Task: estimate the DD-RSH-CAM result for Coᵢ in GeAsSe (space group Pnna) (remark: this charge state isn't settled).
Answer: distance from the Co atom to its nearest neighbour, Se (charge +2) 2.50 Å, distance from the Co atom to its nearest neighbour, As (charge +1) 2.45 Å and distance from the Co atom to its nearest neighbour, Ge (charge -1) 2.37 Å

Task: estimate the HSE06 on r2SCAN geometries result for a Ga atom (neighbours O at 1.84, 1.84 and 1.87 Å; H at 1.56 Å; nearest metal In at 2.99 Å; 1.56 Å from the defect) at interstitial H (charge -1; as H on metal; nearest metals Ga at 1.6 Å, Ga at 2.0 Å, Ga at 2.8 Å, Zn at 3.3 Å and In at 3.4 Å) in a-InGaZnO₄ at a low density of 4.75 g/cm³ (remark: such values missed their lab check; a learned potential made the glass; usually not the lowest form at this charge).
Answer: quadrupole coupling C_Q of ⁷¹Ga 20.4 MHz and field-gradient asymmetry η 0.55

Q: What does ωB97M-V//ωB97X-D3(BJ) give for gaseous Bi(NMe2)3 (name: tris(dimethylamido)bismuth)?
A: The N 2p share of the orbital emptied by vertical ionization is 78 %, the H 1s share of the orbital emptied by vertical ionization is 18 % and the root-mean-square radius of the orbital emptied by vertical ionization is 2.3 Å.

Q: What does ωB97M-V//ωB97X-D3(BJ) give for gaseous Mo(CO)4(N2)⁺ (cation of: tetracarbonyl(dinitrogen)molybdenum)?
A: The ground-state spin multiplicity is 2.

Q: What does ωB97M-V//r2SCAN+rVV10 give for AlMe2Cl adsorbed on amorphous Si3N4 with 4.3 F and 4.3 NH per nm² (coverage 0.86 per nm², intact) (remark: not checked against measurements; one small patch, and a learned potential made the glass; counts from the monomer, though the vapour can be largely dimers; the surface is metastable, as it has a lower form)?
A: The adsorption energy (negative if bound) is -1.32 eV.

Task: estimate the ωB97M-V//r2SCAN+rVV10 result for the reaction O-H* + Ru(tmm)(CO)3 → O-Ru(CO)3(tmm·H)* (Ru(tmm)(CO)3 = tricarbonyl(trimethylenemethane)ruthenium) at a full inhibitor layer of acetylacetone (enol) (bound by Hacac + OH* → C5H7O2* + H2O; 2.0 per nm²) on amorphous TiO₂ with 4.1×10¹⁴ OH/cm² (1.46 nm² cell) (remark: not checked against measurements; one patch of a glass that a learned potential made).
Answer: reaction energy (from the separated reactants to the adsorbed products) -0.42 eV

Task: estimate the PBEsol result for the band of the rock of CH2 bonded to C and N (mixed with the rock of CH3 bonded to C; rock of CH3 bonded to N; the higher in wavenumber of 2 such; 2 modes per cell) at the reacting site after the step Ge-H* + Hf(NEtMe)4 → Ge-Hf(NEtMe)3* + HNEtMe on H-passivated Ge(100)-2×1 surface made up of H–Ge–Ge–H dimers (1.3 nm² cell) (remark: not checked against measurements; the product may have lower forms; rough, from few k-points).
Answer: infrared intensity (per cell, summed over both in-plane directions) 5.7 km/mol

Task: estimate the HSE06 on r2SCAN geometries result for an O atom (bonded to 1 In and 2 Ga at 1.87 to 2.10 Å) in amorphous In-Ga oxide (In:Ga = 1:1) (defect-free, quenched sample 4) (remark: such values missed their lab check; a learned potential made the glass).
Answer: quadrupole coupling C_Q of ¹⁷O 6.66 MHz

Q: What does LAK + Landauer transport give for the Ta-decorated (101̄2)[12̄10] symmetric tilt grain boundary in hcp Ru (substituting for Ru, 5.84 solute atoms per nm²) (remark: the same calculation in r2SCAN missed its lab check on pure metals' clean boundaries; may not be converged)?
A: The specific resistance added to the clean boundary's is 0.081 fΩ m², the specific resistance is 0.631 fΩ m², the mean electron reflection probability is 52.4 % and the Landauer conductance per area is 0.8312 ×10¹⁵ S/m².

Task: estimate the r2SCAN + Boltzmann transport with a constant mean free path result for AgMo6S8 (space group R-3) (r2SCAN structure) (remark: this method missed its lab check; the bands' parts of the mean Hall coefficient nearly cancel, so unequal scattering could change even its sign).
Answer: apparent carrier density from the size of the mean Hall coefficient at 295 K 21.7 ×10²² cm⁻³ and Hall mobility at 295 K per nm of mean free path 0.0846 cm²/(V s)

Q: What does r2SCAN+rVV10//rev-vdW-DF2 give for the reaction Ru(acac)2* → Ru(CH3C(O)CC(CH3)O)(acac)* + H* on Al-terminated RuAl(100) (acac: acetylacetonate) (remark: the same calculation in rev-vdW-DF2 missed its lab check; the barrier may be too low, as DFT didn't follow the whole path)?
A: The activation barrier from the adsorbed reactant is 2.14 eV.

Q: What does transition-state theory on optB88-vdW//r2SCAN+rVV10 give for the reaction OH* + aniline → NHPh* + H2O on amorphous HfO₂ with 6.7×10¹⁴ OH/cm² (1.19 nm² cell, gas at 10 Pa) (remark: r2SCAN+rVV10 missed its lab check on sticking probabilities; one patch of a glass that a learned potential made)?
A: The log10 of the net rate per site in s⁻¹, ignoring competing reactions (150 °C) is -1.9, the log10 of the net rate per site in s⁻¹, ignoring competing reactions (250 °C) is 0.3, the log10 of the net rate per site in s⁻¹, ignoring competing reactions (350 °C) is 0.7 and the log10 of the net rate per site in s⁻¹, ignoring competing reactions (450 °C) is 0.9.

Q: What does harmonic transition-state theory on rev-vdW-DF2 give for the dissociation step Ni(PF₃)₄(ad) → Ni(PF₃)₃(ad) + PF₃(ad) on Ni/Si-terminated NiSi(111) precovered with 13.0 × 10¹⁴ Si atoms/cm² (1.54 nm² cell) (remark: this method missed its lab check on clean surfaces' barriers; the surface itself rearranges; the search may have missed a lower arrangement of the layer)?
A: The log10 of the forward rate constant in s⁻¹ (200 °C) is 5.0, the log10 of the forward rate constant in s⁻¹ (300 °C) is 6.4, the log10 of the forward rate constant in s⁻¹ (400 °C) is 7.3, the log10 of the backward rate constant in s⁻¹ (300 °C, per site at unit coverages) is 2.2 and the log10 of the reaction probability per collision from the gas (300 °C) is -6.8.

Task: estimate the HSE06 on r2SCAN geometries result for SiC (space group P6₃mc) (4H polytype, in tension along [2-1-13], other stresses relaxed) (remark: the same calculation in r2SCAN missed its lab check).
Answer: ideal tensile strength (estimated at r2SCAN's peak strain) 52.9 GPa

Task: estimate the ωB97M-V without VV10//ωB97X-D3(BJ) result for gaseous Ta(iPr)F4 (name: tetrafluoro(isopropyl)tantalum) (remark: not checked against measurements).
Answer: mean static electronic polarizability 11.8 Å³

Q: What does r2SCAN-D4//ωB97X-D3(BJ) give for gas-phase negative ion formation via e⁻ + ScOF → ScF⁻ + O (remark: not checked against measurements)?
A: The thermochemical threshold energy at 0 K is 6.15 eV.

Q: What does r²SCAN give for a Ti atom (bonded to 3 O at 1.91 to 2.05 Å and 3 N at 1.97 to 2.21 Å; bonded to the added N; 0.9 Å outside the electrode's outer plane) at interstitial N (0.7 Å outside the electrode's outer plane) in a stack of monoclinic ZrO2(010) between TiN(001) electrodes with 5.5 more O per nm² (remark: one small model of the interface; includes a wider rearrangement of the stack)?
A: The Bader charge of Ti (ground state) is 2.19 e.

Q: What does HSE06 on r2SCAN geometries give for a Zn atom (bonded to 4 O at 1.93 to 2.09 Å) in In-Ga-Zn oxide (amorphous, 5:1:3 metal atomic ratio) (defect-free, quenched sample 2) (remark: such values missed their lab check; a learned potential made the glass)?
A: The quadrupole coupling C_Q of ⁶⁷Zn is 23.8 MHz.

Task: estimate the ωB97M(2)//PBE0-D3(BJ) result for the gas-phase reaction Pt(thd)2 → Pt(thd) + thd (thd: 2,2,6,6-tetramethyl-3,5-heptanedionato) (remark: not checked against measurements).
Answer: bond dissociation enthalpy at 298 K 500.3 kJ/mol

Task: estimate the RPBE//rev-vdW-DF2 result for C2* → 2 C* on the Al-terminated Al₃Ta(110) surface (remark: not checked against measurements).
Answer: reaction energy (each species adsorbed separately) 1.36 eV

Q: What does PBE0-D3(BJ)//ωB97X-D3(BJ) give for the gas-phase dissociative ionization e⁻ + SiMeI → SiI⁺ + CH3 + 2 e⁻ (remark: not checked against measurements)?
A: The thermochemical threshold energy at 0 K is 10.27 eV.

Task: estimate the PBE0-D3(BJ)//ωB97X-D3(BJ) result for the gas-phase electron-impact dissociative ionization CoBr(CO)₃ + e⁻ → CO⁺ + CoBr(CO)₂ + 2e⁻ (remark: not checked against measurements; a ground state's spin is unsure).
Answer: thermochemical threshold energy at 0 K 14.97 eV

Q: What does r2SCAN-D4/SMD//B3LYP-D4 give for the aqueous cleavage of the Si-O bond of Si(CH3)3-OSi(OH)3 (a cluster model of a silylated oxide or low-k film) by acetic acid (3 further explicit waters, etchant at 1 mol/L, associative path) (remark: this method missed its lab check)?
A: The Gibbs energy barrier at 25 °C (largest rise from the reactants or any minimum reached first) is 115.4 kJ/mol and the log10 of the Eyring rate per bond in s⁻¹ (25 °C, 1 mol/L of etchant) is -7.4.

Q: What does r2SCAN with HSE06 band edges give for Mgᵢ in zincblende Ge₀.₅Si₀.₅ (in the growth that favours it most, with chemical potentials relative to the elements of -0.53 eV for Mg) (remark: a lower state may be missing; not checked against measurements)?
A: The formation energy with Fermi level at valence band top (charge +2) is 1.54 eV and the formation energy with Fermi level in mid gap is 2.64 eV.

Task: estimate the ωB97M-V//ωB97X-D3(BJ) result for the gas-phase dissociative ionization e⁻ + ZnCl(hfac) → ZnCl⁺ + hfac + 2 e⁻ (hfac: hexafluoroacetylacetonato) (remark: not checked against measurements).
Answer: thermochemical threshold energy at 0 K 13.12 eV

Q: What does CCSD(T)//ωB97X-D3(BJ) give for gaseous Rh(O2CH)2 (name: bis(formato)rhodium) (remark: not checked against measurements; a ground state's spin is unsure)?
A: The adiabatic ionization energy is 9.21 eV.

Task: estimate the HSE06-D3//r2SCAN+rVV10 result for [Al(NMe2)3]2 adsorbed on α-cristobalite SiO2(101) with 4.9 single silanols per nm² (coverage 0.61 per nm², intact) (remark: the same calculation in r2SCAN+rVV10 missed its lab check).
Answer: adsorption energy (negative if bound) -1.39 eV

Q: What does scalar-relativistic r2SCAN give for a free pair of neutral strontium and rhodium atoms (lowest electronic state found, head-on collision, by centre-of-mass energy) (remark: not checked against measurements)?
A: The distance of closest approach (at 1000 eV) is 0.665 Å and the distance of closest approach (at 3000 eV) is 0.4721 Å.

Q: What does r2SCAN+rVV10 give for (Ga, Lu)-codoped w-AlN with Ga on 4.17% and Lu on 4.17% of cation sites (stress-free, one quasi-random Al44Ga2Lu2N48 cell)?
A: The density is 3.822 g/cm³, the effective polar phonon frequency (perpendicular to c) is 660 cm-1 and the effective polar phonon frequency (along c) is 601 cm-1.

Task: estimate the PBEsol result for polar orthorhombic (Pca21) HfO₂ with Al on 6.25% of the cation sites and Ta on 6.25% of the cation sites (stress-free, one quasi-random Hf28Al2Ta2O64 cell, uniform polarization reversal through the tetragonal structure) (remark: not checked against measurements; the tetragonal structure is distorted).
Answer: switching barrier 54.4 meV per formula unit, energy of the reversed state relative to the start, with the dopants left in place 2.6 meV per formula unit and spontaneous polarization (half the charge switched along c) 49.9 μC/cm²

Q: What does HSE06 give for interstitial H in Pb2ZrTiO6 (space group R3m) (remark: a lower state may be missing; a charge may not be stable; the host's gap is unsure)?
A: The transition level above valence band (+1/0) is 3.26 eV, the transition level below conduction band (+1/0) is 0.67 eV, the transition level above valence band (0/-1) is 3.30 eV and the transition level below conduction band (0/-1) is 0.63 eV.

Q: What does rev-vdW-DF2 on r2SCAN+rVV10 geometries give for the reaction Si-CH3 + NH3 → Si-NH2 + CH4 of one molecule with one Si-CH3 bond in amorphous carbon-doped silicon oxide (SiCOH) with a methyl/Si molar ratio of unity (represented by Si₂₂C₂₂O₃₃H₆₆) (at one 1.83 Å bond picked as typical, with the attacked Si bonded to 3 O and 1 C, and the leaving C to 3 H and 1 Si at angles of 110°, 111° and 111° to the bond) (remark: the same calculation in r2SCAN+rVV10 missed its lab check on reaction energies; the glass is a bond-switching model; the molecule splits at another bond first)?
A: The reaction energy (from the free gas and the empty glass, with the by-product removed to the gas, negative if favourable) is -0.63 eV.